Simulation summary

DFT-r2SCAN predicts that NaLi2In3Rh4F24 [R-3] has a bulk elastic modulus of 45 GPa. DFT-r2SCAN gives LuYO3 [R-3] a formation enthalpy of -3.81 eV/atom. r2SCAN+rVV10 gives scandium(III) selenide (Sc2Se3) [Fddd] a volume per atom of 23.8 Å³/atom. r2SCANh gives PdIn7V7O28(SO4) [P1] a maximum on-site magnetic moment of 1.32 μ_B and a magnetization of 0.04 T. r2SCAN+rVV10 predicts that the (01-12) surface of hexagonal La2O3 [P-3m1] has an E_surf of 1.08 J/m^2. r2SCAN+U (on a learned potential's structures, which DFT didn't relax again where its forces were small, with any size correction from that potential's own relaxations) gives cubic perovskite BaFeO3 (ion: H, by: interstitial, directions: 3) a 3D migration barrier of interstitial H of 0.29 eV. DFT-r2SCAN predicts that Zr8O2N7 [P-3m1] has a density of 6.92 g/cm^3, a ΔE vs. competing phases of 76 meV/atom, a cohesive energy (E_coh) of 7.18 eV/atom and a DOS at the Fermi level of 0.32 per eV per atom. r2SCAN+rVV10 gives EuAg7Cd4InSn3Te12S4 [P1] a calculated bandgap of 0.00 eV. DFT-HSE06 gives Ba8GdZrTi5TaO24 [Cm] a calculated bandgap of 3.87 eV. DFT-HSE06 predicts that nickel diphosphide (NiP2) [Pnnm] has a calculated bandgap of 0.00 eV. As measured, NiP2 (C2/c) has an optical gap of 0.73 eV (300 K, direct). r2SCAN+rVV10 predicts that Si3S5 [P-1] has a density of 2.03 g/cm^3, a ΔE vs. competing phases of 166 meV/atom and a cohesive energy (E_coh) of 4.27 eV/atom. DFT-PBEsol predicts that Ti3VC3N [I4132] has a volume per atom of 9.4 Å³/atom. DFT-HSE06 predicts that Na2SrMg(PO4)2 [C2/c] has a calculated minimum direct band gap of 7.12 eV. r2SCAN+U predicts that KLiCu2Si4O12 [C2/m] has a shear modulus G of 29 GPa and a Young's modulus (Y) of 77 GPa. r2SCAN+rVV10 predicts that the (0001) face of Li4BaAs2 [R-3m] has an ionization energy of 3.54 eV. DFT-r2SCAN predicts that Mg3Be4Te7 [C2] has a volume per atom of 27.0 Å³/atom. DFT-r2SCAN gives the (001) surface of Mn3B [Cmcm] an E_surf of 2.52 J/m^2. r2SCAN+rVV10 predicts that Mg7Hg6MoTe13I [R3] has a shear modulus G of 11 GPa and a Young's modulus (Y) of 30 GPa. DFT-r2SCAN predicts that KMg2RhSb3O11(OH) [P-1] has a density of 5.00 g/cm^3 and a cohesive energy (E_coh) of 4.47 eV/atom. DFT-r2SCAN gives HfZrN2IBr [P2] a net spin moment of 0.00 μ_B/atom. r2SCAN+rVV10 gives Cd2SiAs2Br2 [P-4m2] a density of 4.87 g/cm^3, a ΔE vs. competing phases of 106 meV/atom and a cohesive energy (E_coh) of 2.82 eV/atom. DFT-r2SCAN predicts that rubidium tetraiodozincate (Rb2ZnI4) [P21/m] has a self-trapping energy of the hole polaron of 0.52 eV and a separation between the STH level and the top of the valence band of 1.88 eV. r2SCAN+rVV10 predicts that the (10-1) surface of NaGdAu14Se16 [C2/m] has an E_surf of 0.57 J/m^2. DFT-r2SCAN gives CsNi16Al10Te2 [P4/mmm] a volume per atom of 14.0 Å³/atom.